Computed values

Calculations on thermal ALD of TiSi2 on Si-terminated C49-TiSi2(021) (axes a < c < b) from Ti(CH3)2Cp2, then Si2H6 (doses: 10 Pa for 2 s then 100 Pa for 10 s, with 5 s purges) with a mean-field microkinetic model on RPBE//rev-vdW-DF2 (worse than guessing on published processes) (remark: this model missed its lab check; the model has no sink for the precursor's carbon, so any that stays limits growth; no growth of TiSi2; that may be false, as this functional puts deposition too far uphill; not yet steady) yield a net Si loading per cycle at T = 400 °C of 0.00 atoms/nm² and a net Ti loading per cycle at T = 400 °C of 0.00 atoms/nm². Calculations on thermal ALD of Ti5Si3 on Si/Ti-terminated Ti5Si3(0001) from TiCpCl3, then SiH2Cl2 (doses: 10 Pa for 2 s then 100 Pa for 10 s, with 5 s purges) with a mean-field microkinetic model on optB88-vdW//rev-vdW-DF2 (worse than guessing on published processes) (remark: this model missed its lab check; the model has no sink for the precursor's carbon, so any that stays limits growth; some by-products' volatility is assumed; etching, with solid TiC favoured; that may be false, as this functional puts deposition too far uphill; not yet steady) yield a net Si loading per cycle at T = 300 °C of -0.44 atoms/nm² and a net Ti loading per cycle at T = 300 °C of -0.73 atoms/nm².